Simulation summary

Sc4CuAuZnAl (R3m), superlattice with 1/1 periodicity by HSE06 hybrid DFT -> computed energy band gap 0.00 eV
Y4CdAuZn2 (Pmm2), 1 + 1 superlattice by DFT-LDA -> density of electronic states g(E) within roughly 0.4 eV on either side of the Fermi level 0.861 states/eV per atom
2H-SiC (P6_3mc) by PBEsol+D3(BJ) -> bulk modulus B 224 GPa [observed: SiC (β, F-43m): bulk modulus 220 GPa]
Ta2NiRh (P2/m), superlattice with 4/4 periodicity by DFT (PBEsol) -> formation enthalpy -0.30 eV/atom